Computed values

Crystal & Space group & Functional & Mean atomic volume [A^3/atom] \\
\hline
LiAuCl$_{4}$ & C2/c & r²SCAN+rVV10 & 22.8 \\